Crystal  Case  Method  out-of-plane kinetic energy of the germanium atom at 14.58 fs [eV]  out-of-plane kinetic energy of the germanium atom at 27.55 fs [eV]  out-of-plane kinetic energy of the germanium atom at 46.01 fs [eV]  out-of-plane kinetic energy of the germanium atom at 69.19 fs [eV]  out-of-plane kinetic energy of the germanium atom at 93.47 fs [eV]  out-of-plane kinetic energy of the germanium atom at 128.84 fs [eV]
bare Ge(111), with adatoms and rest atoms (2×2)  recoil ejection of Ge from the surface, kick along the outward normal to the Ge atom, which has 4 Ge-Ge bonds to the surface and is outermost, 1.66 nm² cell at 0 K, one trajectory after a recoil of 5.939 eV  r²SCAN molecular dynamics  5.02  3.84  2.50  1.54  0.99  0.67